DFT results

With r²SCAN, we obtain for the (100) surface of Au2PdSn (I-4m2) (6.1 Å film) (remark: doubtful) a density of states within about 0.2 eV of the Fermi energy of 0.395 states/eV per atom. Calculations on Mg3RhGa2 (0 0 1) (Immm) (7.7 Å thin film) with WC yield a density of states within about 0.2 eV of the Fermi energy of 0.527 states/eV per atom. With r²SCAN, we obtain for Zr3SiN (1 0 0) (Cmcm) (6.9 Å thin film) a density of states within about 0.2 eV of the Fermi energy of 0.784 states/eV per atom. Calculations on MnPdTe4 (0 1 0) (C2/m) (6.0 Å thin film) with HSE yield a density of states within about 0.2 eV of the Fermi energy of 0.315 states/eV per atom, a spin polarisation in the vicinity of the Fermi level of 23.82 % and a largest local spin magnetic moment μ_spin of 4.365 Bohr magnetons. Calculations on TaW5 (1 1 0) (C2/m) (9.0 Å thin film) with r²SCAN+SOC yield a density of states within about 0.2 eV of the Fermi energy of 0.686 states/eV per atom. Calculations on Pt2AuZn6 (1 0 0) (C2/m) (8.1 Å thin film) with r²SCAN yield a density of states within about 0.2 eV of the Fermi energy of 0.326 states/eV per atom. With r²SCAN, we obtain for the (11-20) surface of TiHf2NbC4 (R3m) (6.4 Å film) a density of states within about 0.2 eV of the Fermi energy of 0.401 states/eV per atom. Calculations on a slab model of the (110) surface of Zr3Se (ca. 8 Å thick) with mTASK yield a density of states within about 0.2 eV of the Fermi energy of 0.781 states/eV per atom. With HISS, we obtain for AgCu (1 0 0) (P4/nmm) (8.5 Å thin film) a density of states within about 0.2 eV of the Fermi energy of 0.233 states/eV per atom. Calculations on U2SbN2 (P-3m1) with rev-vdW-DF2+SOC yield a density of states within about 0.2 eV of the Fermi energy of 1.770 states/eV per atom, a largest local spin magnetic moment μ_spin of 1.060 Bohr magnetons and a maximum absolute local orbital moment of 1.548 Bohr magnetons. Calculations on the (101) surface of Ca5Pd4Ag (P4/mmm) (3.4 Å film) with HISS (remark: doubtful) yield a density of states within about 0.2 eV of the Fermi energy of 0.500 states/eV per atom. Calculations on hcp Ba (P63/mmc) with GGA-PBEsol yield a density of states within about 0.2 eV of the Fermi energy of 1.537 states/eV per atom and a mean Fermi velocity ⟨vF⟩ of 2.734 10⁵ m/s. Calculations on NpSe3 (P21/m) with r²SCAN+D3(BJ) yield a density of states within about 0.2 eV of the Fermi energy of 0.413 states/eV per atom, a spin polarisation in the vicinity of the Fermi level of 100 % and a largest local spin magnetic moment μ_spin of 3.071 Bohr magnetons. With optB86b-vdW, we obtain for MnAl6Si2 (P-62m) a density of states within about 0.2 eV of the Fermi energy of 0.326 states/eV per atom. With GGA-PBEsol, we obtain for TaNi3 (0001) (R-3m) (6.4 Å thin film) a density of states within about 0.2 eV of the Fermi energy of 0.663 states/eV per atom. Calculations on a (100) film of FeIrB (about 8 Å thick (on the ordered crystal's own axes), with Mn for the outermost Fe) with HSE yield a density of states within about 0.2 eV of the Fermi energy of 0.286 states/eV per atom, a spin polarisation in the vicinity of the Fermi level of 1.72 % and a largest local spin magnetic moment μ_spin of 4.145 Bohr magnetons. With r²SCAN, we obtain for Ir2B3 (P63/mmc) a density of states within about 0.2 eV of the Fermi energy of 0.212 states/eV per atom. Calculations on SrNi2Si2N (I4/mmm) with vdW-DF2 yield a density of states within about 0.2 eV of the Fermi energy of 0.337 states/eV per atom. Calculations on Hf2ZrTaSi2 (1 1 0) (Fmm2) (6.7 Å thin film) with HSE yield a density of states within about 0.2 eV of the Fermi energy of 0.547 states/eV per atom. With HSE, we obtain for MgTaGe (1 0 0) (P4/nmm) (11.9 Å thin film) a density of states within about 0.2 eV of the Fermi energy of 0.426 states/eV per atom. With GGA-PBEsol, we obtain for Ti5Ru4Pd (1 0 1) (P4/mmm) (9.0 Å thin film) a density of states within about 0.2 eV of the Fermi energy of 0.849 states/eV per atom. With r²SCAN, we obtain for a slab model of the (11-20) surface of RuAgCu2 (~8 Å thick, outermost Ag replaced by Rh) a density of states within about 0.2 eV of the Fermi energy of 0.800 states/eV per atom. Calculations on SrIrZn2 (11-20) (R-3m) (6.4 Å thin film) with MS-B86bl yield a density of states within about 0.2 eV of the Fermi energy of 0.417 states/eV per atom. Calculations on CoNiSi2 (P21) with LDA yield a density of states within about 0.2 eV of the Fermi energy of 0.405 states/eV per atom.